First-principles data

Crystal & Case & Theory & Remark & Cl–V bond length [Å] & Hydrogen-bond distance to the H of the donor O–H group [Å] & Height h above the top non-H atom of the adsorbate-free slab [Å] \\
\hline
(101) face of alpha-cristobalite SiO2 carrying 4.9 hydroxyls per square nanometre as single silanols & Cl atom (in Cl3V; bonded to V; accepting an H bond from O; one of 2 alike) of the adsorbed product of the step O-H* + VCl4 → O-VCl3* + HCl, coverage 0.61 per nm² & r²SCAN+rVV10 & the product may have lower forms & 2.22 & 2.25 & 1.5 \\